First-principles data

At the PBEsol level, ordered Ge₀.₇Si₀.₃ (space group R3m) (-3% biaxial strain parallel to (0001)) shows an εzz (z normal to the (0001) plane) of 1.316 %.
At the PBEsol level, CdZn2S3 (space group P3m1) (-1.6% biaxial strain in the (0001) plane) shows an εzz (z normal to the (0001) plane) of 1.128 %.
According to PBE, alpha-Si3N4 (space group P31c) (+1.5% biaxial strain in the (0001) plane) has an εzz (z normal to the (0001) plane) of -0.771 %.
At the PBE level, Na₂LiClBr₂ (space group P3m1) (-2% biaxial strain parallel to (0001)) shows an εzz (z normal to the (0001) plane) of 1.391 %.
At the PBEsol level, CrTiCN (space group R3m) (-2% biaxial strain parallel to (0001)) shows an εzz (z normal to the (0001) plane) of 1.160 %.
At the PBE+D3(BJ) level, Sb₂Se₂Te (space group R3̄m) (+2% biaxial strain parallel to (0001)) shows an εzz (z normal to the (0001) plane) of -2.248 %.
At the PBE level, LuNiFeO₄ (space group R3m) (-3% biaxial strain parallel to (0001)) shows an εzz (z normal to the (0001) plane) of 2.941 %.
According to PBE, Rb₂PdC₂ (space group P3̄m1) (+0.75% biaxial strain parallel to (0001)) has an εzz (z normal to the (0001) plane) of -0.061 %.
According to PBE+D3(BJ), TaMoS₄ (space group P6̄m2) (+1% biaxial strain parallel to (0001)) has an εzz (z normal to the (0001) plane) of -0.237 %.
At the PBE level, La₂PbHfO₆ (space group R3̄) (-1.5% biaxial strain parallel to (0001)) shows an εzz (z normal to the (0001) plane) of 1.098 %.
At the PBE level, Ta3SnS6 (space group P63/mcm) (-2% biaxial strain in the (0001) plane) shows an εzz (z normal to the (0001) plane) of 0.968 %.
According to PBE, magnesium tin nitride (space group P3m1) (-1% biaxial strain parallel to (0001)) has an εzz (z normal to the (0001) plane) of 0.637 %.
According to PBEsol, Na₃Cl₂Br (space group P6̄m2) (+3% biaxial strain parallel to (0001)) has an εzz (z normal to the (0001) plane) of -1.169 %.
According to PBEsol, 2H delafossite copper gallium oxide (+1% biaxial strain parallel to (0001)) has an εzz (z normal to the (0001) plane) of -0.433 %.
At the PBEsol level, Zr₃CN (space group R3̄) (-2% biaxial strain parallel to (0001)) shows an εzz (z normal to the (0001) plane) of 1.440 %.
At the PBE level, Nb₃Te₄ (space group P6₃/m) (+1% biaxial strain parallel to (0001)) shows an εzz (z normal to the (0001) plane) of -0.742 %.